Calculated properties

When a Si atom (bonded to 2 H and 2 N, and to O of the surface) of intact adsorbed SiH2(NHtBu)2 on clean α-Al2O3(0001) (surface coverage 0.73 nm⁻²) is calculated with r²SCAN+rVV10 (remark: partly dissociated, with a bond stretched by over 18%; a bond of the surface opens), the bonded Si–H distance is 1.48 Å, the shortest Si-N bond distance is 1.99 Å, the longest Si–N bond length is 2.03 Å, the Si(adsorbate)-O(surface) bond distance is 1.73 Å and the height along the surface normal, measured from the adsorbate-free slab's topmost heavy atom is 2.0 Å.